DFT results

1. MoVB (No. 63): PET-OMat-S (machine-learned potential) ΔEf -0.50 eV atom⁻¹
2. Cu2NbVO6 (R3), -1.5% uniaxial strain along [0001]: SevenNet-l3i5+D3(BJ) (machine-learned potential) strain energy Es 0.875 meV atom⁻¹, uniaxial tensile stress (negative in compression) -1.749 GPa
3. C16H12N2O8PtS4 (No. 2), at p = 8 GPa: HISS+SOC (remark: doubtful) orientationally averaged effective hole mass (harmonic average) 4.838 m0
4. Ru3Ta (No. 221): PET-OMat-S (machine-learned potential) G_VRH 113.9 GPa, Hill-averaged Young's modulus 297.8 GPa, elastic modulus C11 354.2 GPa, elastic modulus C12 209.0 GPa, elastic modulus C44 154.1 GPa, Voigt-Reuss-Hill Poisson ratio ν_VRH 0.307
5. Hf2AlRbO6 (No. 123): PBEsol (remark: without LO-TO splitting) ω_max(Γ) 787 cm-1
6. scheelite lutetium orthovanadate, +3% [110] uniaxial strain, lateral dimensions fixed: r²SCAN median energy of optical transitions 6.760 eV, strain energy Es 7.516 meV atom⁻¹, uniaxial tensile stress (negative in compression) 7.700 GPa
7. Mo2WS5Te (No. 156): HSE12 computed band gap 0.55 eV
8. NbScLu2O7 (No. 8), using the Lu2AlNbO7 cell parameters: PBEsol (remark: doubtful: two programs disagree under PBEsol) average electron effective mass 2.60 m0